Calculated properties

monoclinic As1 Cl2 Pr3 S5 (No. 9), at 300 K by DFT (r2SCAN) → ω at 50% κph accumulation 33 1/cm, ω at 90% κph accumulation 92 1/cm
rhombohedral Cs1 H3 Mg1 (No. 166), at 300 K by DFT (r2SCAN) → ω at 50% κph accumulation 38 1/cm, ω at 90% κph accumulation 71 1/cm
Gd2ZrO5 (Cmcm), at 300 K by DFT (r2SCAN) → ω at 50% κph accumulation 55 1/cm, ω at 90% κph accumulation 171 1/cm
orthorhombic barium zinc oxysulfide (No. 63), at 300 K by DFT (r2SCAN) → ω at 50% κph accumulation 48 1/cm, ω at 90% κph accumulation 167 1/cm
orthorhombic P1 Rh1 Te1 (No. 61), at 300 K by DFT (r2SCAN) → ω at 50% κph accumulation 74 1/cm, ω at 90% κph accumulation 120 1/cm
rhombohedral manganese(II) titanate (No. 161), at 600 K by r2SCAN+U → ω at 50% κph accumulation 81 1/cm, ω at 90% κph accumulation 262 1/cm
hexagonal gallium selenite (No. 176), at 600 K by DFT (r2SCAN) → ω at 50% κph accumulation 41 1/cm, ω at 90% κph accumulation 121 1/cm
triclinic Co1 Cr3 O12 Y4 (No. 2), at 300 K by r2SCAN+U → ω at 50% κph accumulation 79 1/cm, ω at 90% κph accumulation 229 1/cm
orthorhombic Fe1 O7 Ru1 Y2 (No. 74), at 300 K by r2SCAN+U → ω at 50% κph accumulation 56 1/cm, ω at 90% κph accumulation 232 1/cm
trigonal Ni1 O6 Pt2 (No. 162), at 300 K by r2SCAN+U → ω at 50% κph accumulation 88 1/cm, ω at 90% κph accumulation 168 1/cm
orthorhombic Ba1 Cu1 S3 Sc1 (No. 63), at 600 K by DFT (r2SCAN) → ω at 50% κph accumulation 59 1/cm, ω at 90% κph accumulation 182 1/cm
orthorhombic Co1 Fe1 Ni1 O4 (No. 74), at 300 K by r2SCAN+U → ω at 50% κph accumulation 86 1/cm, ω at 90% κph accumulation 214 1/cm
monoclinic Cr1 P1 S2 Se2 (No. 12), at 600 K by r2SCAN+rVV10 → ω at 50% κph accumulation 42 1/cm, ω at 90% κph accumulation 83 1/cm
orthorhombic AGS (No. 33), at 300 K by DFT (r2SCAN) → ω at 50% κph accumulation 26 1/cm, ω at 90% κph accumulation 121 1/cm
YNbO4 (I41/amd), at 300 K by DFT (r2SCAN) → ω at 50% κph accumulation 76 1/cm, ω at 90% κph accumulation 245 1/cm
monoclinic Co1 Mn2 S8 Ti2 (No. 12), at 600 K by DFT (r2SCAN) → ω at 50% κph accumulation 62 1/cm, ω at 90% κph accumulation 148 1/cm
cubic cobalt antimony sulfide (No. 198), at 300 K by DFT (r2SCAN) → ω at 50% κph accumulation 77 1/cm, ω at 90% κph accumulation 118 1/cm
Al2SnTe (I-42d), at 300 K by r2SCAN+rVV10 → ω at 50% κph accumulation 38 1/cm, ω at 90% κph accumulation 82 1/cm
rhombohedral Ca6 N2 Se3 (No. 167), at 600 K by DFT (r2SCAN) → ω at 50% κph accumulation 57 1/cm, ω at 90% κph accumulation 215 1/cm
hexagonal O2 Rb1 Sc1 (No. 194), at 300 K by DFT (r2SCAN) → ω at 50% κph accumulation 91 1/cm, ω at 90% κph accumulation 257 1/cm
tetragonal As2 O8 Sc1 Y1 (No. 119), at 600 K by DFT (r2SCAN) → ω at 50% κph accumulation 79 1/cm, ω at 90% κph accumulation 232 1/cm
orthorhombic LuGaO3, at 300 K by DFT (r2SCAN) → ω at 50% κph accumulation 61 1/cm, ω at 90% κph accumulation 235 1/cm
monoclinic B1 F1 K1 O4 P1 (No. 9), at 600 K by DFT (r2SCAN) → ω at 50% κph accumulation 246 1/cm, ω at 90% κph accumulation 625 1/cm
monoclinic As1 Cs1 F4 O1 (No. 14), at 300 K by DFT (r2SCAN) → ω at 50% κph accumulation 29 1/cm, ω at 90% κph accumulation 365 1/cm
tetragonal palladium(II) sulfate (No. 84), at 600 K by DFT (r2SCAN) → ω at 50% κph accumulation 69 1/cm, ω at 90% κph accumulation 167 1/cm
monoclinic B2 Cu1 O6 Pb2 (No. 14), at 300 K by DFT (r2SCAN) → ω at 50% κph accumulation 33 1/cm, ω at 90% κph accumulation 199 1/cm
cubic Cr2 S2 Se2 Zn1 (No. 216), at 300 K by DFT (r2SCAN) → ω at 50% κph accumulation 44 1/cm, ω at 90% κph accumulation 91 1/cm
Ca3IrN3 (Cmcm), at 300 K by DFT (r2SCAN) → ω at 50% κph accumulation 59 1/cm, ω at 90% κph accumulation 177 1/cm
Cu2OCl2 (Fddd), at 300 K by DFT (r2SCAN) → ω at 50% κph accumulation 47 1/cm, ω at 90% κph accumulation 175 1/cm
orthorhombic Mg1 S3 Zn2 (No. 44), at 600 K by DFT (r2SCAN) → ω at 50% κph accumulation 46 1/cm, ω at 90% κph accumulation 109 1/cm
rhombohedral Ge2 P2 Sr1 (No. 166), at 600 K by r2SCAN+rVV10 → ω at 50% κph accumulation 73 1/cm, ω at 90% κph accumulation 122 1/cm
Ge3Si (P-4m2), at 300 K by DFT (r2SCAN) → ω at 50% κph accumulation 59 1/cm, ω at 90% κph accumulation 122 1/cm